Calculated properties

Q: What does SCAN give for Ga on the Sn site in Sn<sub>2</sub>Ge<sub>5</sub>Si<sub>5</sub> (P-4m2) (1 in 4) (remark: doubtful: it includes the strain energy of another functional's geometry)?
A: The substitution energy is -0.14 eV.

Q: What does r2SCAN+SOC give for SrAuP(100) (Immm) (8.6 Å film) (remark: doubtful: it includes the strain energy of another functional's geometry)?
A: The surface energy is 0.93 J/m².

Q: What does r2SCAN+SOC give for Se on the Te site (site 6 of 6) in Cd<sub>2</sub>ZnTe<sub>3</sub> (P1) (1 in 12) (remark: doubtful: it includes the strain energy of another functional's geometry)?
A: The substitution energy is -0.38 eV.

Task: estimate the r2SCAN+rVV10 result for L21 Ni<sub>2</sub>CuSb(110) (6.3 Å film).
Answer: work function 4.71 eV

Task: estimate the DFT-r2SCAN result for In on the W site in tungsten monoboride (C2/c) (1 in 14).
Answer: density of states within about 0.4 eV of the Fermi level 0.357 states/eV per atom

Q: What does HSEsol give for Mg<sub>4</sub>RhNi(110) (P4/mmm) (8.8 Å film) (remark: doubtful: it includes the strain energy of another functional's geometry)?
A: The surface energy is 1.34 J/m².

Q: What does GAM give for the (100) surface of Co2PtPd (P4/nmm) (8.0 Å film)?
A: The density of states within about 0.2 eV of the Fermi level is 1.181 states/eV per atom, the spin polarisation near the Fermi level is -73.05 % and the largest spin moment on one atom is 2.117 μB.

Task: estimate the DFT-r2SCAN result for RhAl<sub>6</sub>Ge<sub>2</sub>(10-10) (P-62m) (5.8 Å film).
Answer: calculated band gap 0.00 eV

Task: estimate the HISS result for Sn<sub>2</sub>PtS<sub>4</sub>Se<sub>2</sub> (Cm) (remark: doubtful).
Answer: mean electron effective mass 1.22 electron masses

Q: What does DFT-r2SCAN give for SrVP<sub>2</sub>O<sub>8</sub> (C2/m)?
A: The largest spin moment on one atom is 0.861 μB.

Task: estimate the TASK result for La<sub>3</sub>Ir<sub>2</sub> (R-3).
Answer: density of states within about 0.4 eV of the Fermi level 0.721 states/eV per atom

Q: What does DFT-PBEsol give for SrCaGe<sub>4</sub>O<sub>10</sub> (P1)?
A: The formation energy is -2.19 eV per atom.